Computed values

Y4Zn2MgAl in P4/mmm, 2 + 2 superlattice | PBEsol | density of states within about 0.4 eV of the Fermi level: 0.790 states/eV per atom